DFT results

Zn<sub>2</sub>Au<sub>2</sub>Ba (P4/nmm, No. 129) was studied in r²SCAN, where its ΔE<sub>f</sub> equals -0.54 eV atom⁻¹. DyLa<sub>3</sub>O<sub>6</sub> (R-3, No. 148) was studied in r²SCAN, where its ΔE<sub>f</sub> equals -3.73 eV atom⁻¹. Within r²SCAN, Ni<sub>3</sub>MgCa<sub>2</sub>As<sub>4</sub> (P-4m2, No. 115) is found to have a ΔE<sub>f</sub> of -0.75 eV atom⁻¹. In<sub>3</sub>Pb<sub>2</sub>SbS<sub>8</sub> (R3m, No. 160) was studied in r2SCAN+rVV10, where its ΔE<sub>f</sub> equals -0.60 eV atom⁻¹. Within r²SCAN, Cu13Si2 (P-1) is found to have a ΔE<sub>f</sub> of -0.03 eV atom⁻¹. Within r²SCAN, HgYCsF<sub>6</sub> (Imma, No. 74) is found to have a ΔE<sub>f</sub> of -3.12 eV atom⁻¹. Within r²SCAN, B20 manganese monogermanide is found to have a ΔE<sub>f</sub> of -0.07 eV atom⁻¹. GaAu<sub>3</sub>Cu<sub>4</sub> (Immm, No. 71) was studied in r²SCAN, where its ΔE<sub>f</sub> equals -0.06 eV atom⁻¹. Within r²SCAN, Nb<sub>4</sub>Ta<sub>3</sub>Ti (P4/mmm, No. 123) is found to have a ΔE<sub>f</sub> of 0.03 eV atom⁻¹. Within r²SCAN, InScLa<sub>2</sub>O<sub>6</sub> (P2<sub>1</sub>/c, No. 14) is found to have a ΔE<sub>f</sub> of -3.32 eV atom⁻¹. NdIrSi (P213) was studied in r²SCAN, where its ΔE<sub>f</sub> equals -1.06 eV atom⁻¹. Within r²SCAN, ZnMn<sub>3</sub>C (Pm-3m, No. 221) is found to have a ΔE<sub>f</sub> of -0.12 eV atom⁻¹. Within r2SCAN+rVV10, CsLaSnBr6 (P312) is found to have a ΔE<sub>f</sub> of -1.71 eV atom⁻¹. V12Zn3Si (Pmmm) was studied in r²SCAN, where its ΔE<sub>f</sub> equals -0.13 eV atom⁻¹. Within r2SCAN+rVV10, Sn<sub>2</sub>AuGeTe<sub>4</sub> (P2/m, No. 10) is found to have a ΔE<sub>f</sub> of -0.13 eV atom⁻¹. Ca2Ni21B6 (Fm-3m) was studied in r²SCAN, where its ΔE<sub>f</sub> equals -0.22 eV atom⁻¹. Within r²SCAN, Mo<sub>5</sub>W<sub>4</sub> (I4/mmm, No. 139) is found to have a ΔE<sub>f</sub> of 0.01 eV atom⁻¹. brandtite (Ca<sub>2</sub>Mn(AsO<sub>4</sub>)<sub>2</sub>·2H<sub>2</sub>O) was studied in r2SCAN+U, where its ΔE<sub>f</sub> equals -1.97 eV atom⁻¹. SnAlSr<sub>2</sub>Se<sub>5</sub> (Cmc2<sub>1</sub>, No. 36) was studied in r2SCAN+rVV10, where its ΔE<sub>f</sub> equals -1.45 eV atom⁻¹. Within r2SCAN+rVV10, C<sub>11</sub>H<sub>14</sub>BrNO<sub>2</sub> (P-1, No. 2) is found to have a ΔE<sub>f</sub> of -0.22 eV atom⁻¹. CaNb(PO4)2 (C2/m) was studied in r²SCAN, where its ΔE<sub>f</sub> equals -2.76 eV atom⁻¹. MoY<sub>2</sub>CaO<sub>6</sub> (P1, No. 1) was studied in r2SCAN+U, where its ΔE<sub>f</sub> equals -3.23 eV atom⁻¹. V<sub>2</sub>BiGdO<sub>8</sub> (I-4m2, No. 119) was studied in r²SCAN, where its ΔE<sub>f</sub> equals -2.68 eV atom⁻¹. Al<sub>12</sub>Zn<sub>3</sub>Ge (P4/mmm, No. 123) was studied in r²SCAN, where its ΔE<sub>f</sub> equals 0.07 eV atom⁻¹.